formula, symmetry, case, theory, remark, result
V3Te, Pm-3m, -, MACE-MPA-0 (machine-learned potential), without LO-TO splitting, ω_max(Γ) 159 cm⁻¹
CdB2O4, No. 66, uniaxial strain ∥ [100]: +1.6%, PBEsol0+SOC, -, calculated Eg^dir 5.588 eV
RbKNaSb, P63mc, -, GGA-PBEsol, -, hole effective mass (harmonic mean over directions) 0.686 m_0; Voigt–Reuss–Hill shear modulus 9.11 GPa; Young's modulus (Voigt–Reuss–Hill average) 22.61 GPa; single-crystal elastic constant C11 30.35 GPa; single-crystal elastic constant C12 9.42 GPa
CuAuY2Ge2, No. 156, -, GGA-PBEsol, doubtful, "ħω_p,c 1.045 eV; bulk resistivity × MFP, c direction 161.2 10⁻¹⁶ Ω m²"
AgScTe2, No. 164, -, DFT-LDA, -, formation energy per atom -0.79 eV atom⁻¹
ZrHfSi2O8, No. 119, -, r2SCAN meta-GGA, -, εs 12.0
PNO2F6, No. 12, -, HSE06+D3(BJ), without LO-TO splitting, ω_max(Γ) 2519 cm⁻¹
CdBa3O4, No. 65, -, DFT-LDA, -, me* 0.32 m_0
BaScGaTe4, P-42m, on the lattice of BaAlGaTe4, r2SCAN meta-GGA, without LO-TO splitting, ω_max(Γ) 272 cm⁻¹
MoCrN, P4/nmm, -, HSE06 hybrid DFT, -, "single-crystal elastic constant C33 613.9 GPa; single-crystal elastic constant C44 82.02 GPa; VRH Poisson's ratio 0.305; longitudinal sound speed in the polycrystalline material 7.937 km s⁻¹; speed of sound (shear waves, polycrystal) 4.205 km s⁻¹; elastic-constant Debye temperature TD 642.5 K"
LiBSiS4, No. 82, -, SevenNet-l3i5 (machine-learned potential), -, formation energy per atom -0.72 eV atom⁻¹
Hf2MgC, No. 160, -, DFT-LDA, -, "near-Fermi-level density of states (DOS, window half-width ≈ 0.2 eV) 0.623 states/eV per atom; ⟨vF⟩ 3.183 10⁵ m/s"